First-principles data

At the LDA on PBEsol geometries level, H atoms dispersed at random in the lattice interstices of NiSi (nickel monosilicide) in Pnma (12.0 defects per 100 lattice sites) shows an electronic density of states at the Fermi energy, N(E_F) of 0.31 states/(eV atom).
According to PBEsol + non-self-consistent spin-orbit coupling on rescaled r2SCAN geometries, a free-standing (111) slab, 0.91 nm thick, of Mo (molybdenum) in Im-3m (10-layer slab) has an electronic density of states at the Fermi energy, N(E_F) of 0.794 states/(eV atom).
At the r2SCAN on PBEsol geometries level, oxygen atoms randomly occupying nitrogen lattice sites in TaN (tantalum nitride) in P-6m2 (5.9 defects per 100 lattice sites, i.e. 12% of the N sublattice) shows an electronic density of states at the Fermi energy, N(E_F) of 0.16 states/(eV atom).
According to PBEsol, randomly placed W atoms on Si sites in WSi2 in I4/mmm (3.2 per 100 lattice sites, or 5% of the Si sites) has an electronic density of states at the Fermi energy, N(E_F) of 0.23 states/(eV atom).
At the r2SCAN on PBEsol geometries level, amorphous solid Cu20Al80 (formed by rapid cooling of the melt) (remark: a learned potential made the glass) shows a D(E_F) of 0.36 states/(eV atom).
According to PBEsol + non-self-consistent spin-orbit coupling on rescaled r2SCAN geometries, a free-standing 1.58 nm diameter [100] nanowire of PtAl in P213 (66 atoms per repeat, as Al33Pt33) has an electronic density of states at the Fermi energy, N(E_F) of 0.297 states/(eV atom).
At the r2SCAN on PBEsol geometries level, randomly placed interstitial N atoms in Al3Sc in Pm-3m (12.0 per 100 lattice sites) shows an electronic density of states at the Fermi energy, N(E_F) of 0.32 states/(eV atom).
At the PBEsol level, O atoms dispersed at random in the lattice interstices of TiAl (titanium aluminide) in P4/mmm (11.8 defects per 100 lattice sites) shows an electronic density of states at the Fermi energy, N(E_F) of 0.71 states/(eV atom).
At the r2SCAN on PBEsol geometries level, randomly placed Mo atoms on Al sites in RuAl in Pm-3m (6.1 per 100 lattice sites, or 12% of the Al sites) shows an electronic density of states at the Fermi energy, N(E_F) of 0.62 states/(eV atom).
According to LDA on PBEsol geometries, randomly placed interstitial H atoms in Cu in Fm-3m (2.9 per 100 lattice sites) has an electronic density of states at the Fermi energy, N(E_F) of 0.29 states/(eV atom).
According to PBEsol + non-self-consistent spin-orbit coupling on rescaled r2SCAN geometries, a free-standing (110) slab, 0.47 nm thick, of Nb (niobium) in Im-3m (2-layer slab) has an electronic density of states at the Fermi energy, N(E_F) of 1.42 states/(eV atom).
According to r2SCAN, a free-standing (111) slab, 0.61 nm thick, of CoSi2 (cobalt disilicide) in Fm-3m (6-atomic-layer slab, Si-terminated on both sides, unrelaxed spacing of 0.77 Å to the subsurface Co layer, ordered Cl adlayer of 8.2 atoms/nm² on the top surface) has a N(E_F) per atom of the conductor of 0.230 states/(eV atom).
At the RPBE on rescaled r2SCAN geometries level, a free-standing (0001) slab, 1.85 nm thick, of WC (tungsten carbide) in P-6m2 (13 atomic planes, top and bottom surfaces terminated by tungsten) shows an electronic density of states at the Fermi energy, N(E_F) of 0.165 states/(eV atom).
At the RPBE on rescaled r2SCAN geometries level, a free-standing (010) slab, 1.85 nm thick, of TiSi2 (titanium disilicide) in Fddd (a < b < c, 27 atomic layers thick, both surfaces Si-terminated, cut 0.72 Å above the next Ti plane) shows an electronic density of states at the Fermi energy, N(E_F) of 0.467 states/(eV atom).
According to PBEsol on rescaled r2SCAN geometries, a free-standing 0.84 nm diameter [100] nanowire of Ir in Fm-3m (15 atoms per repeat) (remark: the relaxation wasn't fully converged; functionals differ widely on its moments) has an electronic density of states at the Fermi energy, N(E_F) of 2.02 states/(eV atom).
According to r2SCAN on PBEsol geometries, randomly placed Si atoms on Pt sites in PtSi in Pnma (3.0 per 100 lattice sites, or 6% of the Pt sites) (remark: the perfect host distorts too; many defects may have changed form on relaxing) has an electronic density of states at the Fermi energy, N(E_F) of 0.25 states/(eV atom).
According to RPBE on rescaled r2SCAN geometries, a free-standing (111) slab, 1.19 nm thick, of ZrN (zirconium nitride) in Fm-3m (9 atomic planes, top and bottom surfaces terminated by zirconium) has an electronic density of states at the Fermi energy, N(E_F) of 0.488 states/(eV atom).
According to LDA on PBEsol geometries, palladium atoms randomly occupying aluminum lattice sites in PdAl in P2_13 (6.2 defects per 100 lattice sites, i.e. 12% of the Al sublattice) has an electronic density of states at the Fermi energy, N(E_F) of 0.36 states/(eV atom).
According to r2SCAN on PBEsol geometries, vacancies created by randomly removing Hf atoms in HfN (hafnium nitride) in Fm-3m (2.9 defects per 100 lattice sites, i.e. 6% of the Hf sublattice) has an electronic density of states at the Fermi energy, N(E_F) of 0.26 states/(eV atom).
At the r2SCAN on PBEsol geometries level, disorder due to antisite defects in Al5Mo in R-3c (long-range atomic order 0.74, ordered limit 1, random limit 0) shows an electronic density of states at the Fermi energy, N(E_F) of 0.31 states/(eV atom) and an energy per atom relative to the perfect crystal of 0.082 eV/atom.
According to PBEsol on rescaled r2SCAN geometries, a free-standing 0.48 nm diameter [2-1-10] nanowire of TaSi2 in P6222 (6 atoms per repeat, as Ta2Si4) (remark: partly reconstructed from the ideal cut) has a N(E_F) (with broadening, E_F within the gap) of 0.359 states/(eV atom).
According to r2SCAN on PBEsol geometries, vacancies created by randomly removing N atoms in Ta2N (ditantalum nitride) in P-3m1 (12.1 defects per 100 lattice sites, i.e. 36% of the N sublattice) (remark: a cell changed shape, which a film might not allow) has an electronic density of states at the Fermi energy, N(E_F) of 0.39 states/(eV atom).
According to r2SCAN, a free-standing (10-10) slab, 0.71 nm thick, of Os (osmium) in P6_3/mmc (6 atomic layers thick, outermost Os layer on each side 0.79 Å from the subsurface layer before relaxation) (remark: magnetic here, unlike the bulk, perhaps spuriously; functionals differ widely on its moments) has an electronic density of states at the Fermi energy, N(E_F) of 1.13 states/(eV atom).
According to PBEsol, C atoms dispersed at random in the lattice interstices of W (tungsten) in Im-3m (6.0 defects per 100 lattice sites) has an electronic density of states at the Fermi energy, N(E_F) of 0.51 states/(eV atom).